First-principles data

amorphous phase of In-Ga-Zn-O with 4:1:1 cation stoichiometry, O atom (bonded to 3 In and 2 Zn; 3.55 Å from the defect) at interstitial H (charge +1; as a hydroxyl; nearest metals Ga at 2.6 Å, In at 2.6 Å, In at 2.8 Å, In at 3.0 Å and In at 3.3 Å) / LAK on r2SCAN geometries (remark: such values missed their lab check; a learned potential made the glass; the structure isn't a minimum in HSE06; includes a lasting rearrangement of the glass) / ¹⁷O QCC (C_Q): 2.21 MHz
amorphous phase of In-Ga-Zn-O with 3:1:2 cation stoichiometry, O atom (bonded to 3 In and 1 Zn; 2.79 Å from the defect) at an O vacancy (charge 0; the missing O was bonded to 4 In; nearest metals In at 2.0 Å, In at 2.1 Å, In at 2.2 Å, In at 2.6 Å and Ga at 3.5 Å) / HSE06 on r2SCAN geometries (remark: such values missed their lab check; a learned potential made the glass; includes a lasting rearrangement of the glass) / ¹⁷O QCC (C_Q): 3.36 MHz
amorphous phase of In-Ga-Zn-O with 10:1:1 cation stoichiometry, O atom (bonded to 3 In and 1 Zn; 3.62 Å from the defect) at an O vacancy holding two H (charge 0; as two H on metals; the missing O was bonded to 2 Ga and 1 Zn; nearest metals Ga at 1.6 Å, Ga at 2.1 Å, Zn at 2.1 Å, Ga at 3.2 Å and In at 3.5 Å) / DFT (r2SCAN) (remark: such values missed their lab check; a learned potential made the glass; includes a lasting rearrangement of the glass) / ¹⁷O QCC (C_Q): 1.42 MHz / ηQ: 0.78
amorphous phase of In-Ga-Zn-O with 1:3:2 cation stoichiometry, O atom (bonded to 2 Ga and 1 Zn; 1.67 Å from the defect) at interstitial H (charge +1; as a hydroxyl; nearest metals Zn at 2.3 Å, Ga at 2.3 Å, Zn at 2.8 Å, Ga at 2.9 Å and Ga at 3.0 Å) / DFT (r2SCAN) (remark: such values missed their lab check; a learned potential made the glass; includes a lasting rearrangement of the glass) / ¹⁷O QCC (C_Q): 3.93 MHz / ηQ: 0.61
amorphous Ga-Zn oxide (Ga:Zn = 1:5), O atom (bonded to 1 Ga and 2 Zn at 1.81 to 1.96 Å), defect-free, quenched sample 4 / LAK on r2SCAN geometries (remark: such values missed their lab check; a learned potential made the glass) / ¹⁷O QCC (C_Q): 4.30 MHz
low-density a-InGaZnO4 model with ρ = 5.24 g·cm⁻³, O atom (bonded to 2 In and 2 Zn; 2.87 Å from the defect) at an O vacancy holding one H (charge -1; as H on metal; the missing O was bonded to 2 In and 1 Zn; nearest metals In at 1.5 Å, In at 1.8 Å, Zn at 2.1 Å, Ga at 3.3 Å and Zn at 3.5 Å) / HSE06 on r2SCAN geometries (remark: such values missed their lab check; a learned potential made the glass; it may ionize in a larger cell; metals trap two of the electrons, and in HSE06 such forms are almost never as stable as charge +1) / ¹⁷O QCC (C_Q): -1.18 MHz
amorphous In-Zn-O with In:Zn = 1:5, O atom (bonded to 4 Zn; 2.91 Å from the defect) at an O vacancy holding one H (charge +1; as H on metal; the missing O was bonded to 2 In and 2 Zn; nearest metals Zn at 2.0 Å, In at 2.2 Å, Zn at 2.3 Å, In at 2.4 Å and In at 2.8 Å) / LAK on r2SCAN geometries (remark: such values missed their lab check; a learned potential made the glass) / ¹⁷O QCC (C_Q): 3.59 MHz
amorphous In-Ga-Zn oxide (In:Ga:Zn = 4:2:3), O atom (bonded to 4 Zn; 3.64 Å from the defect) at an O vacancy holding one H (charge -1; as H on metal; the missing O was bonded to 1 In, 1 Ga and 2 Zn; nearest metals Ga at 1.7 Å, Zn at 1.9 Å, Zn at 1.9 Å, In at 2.6 Å and Ga at 3.2 Å) / HSE06 on r2SCAN geometries (remark: such values missed their lab check; a learned potential made the glass; metals trap two of the electrons, and in HSE06 such forms are almost never as stable as charge +1) / ¹⁷O QCC (C_Q): -1.30 MHz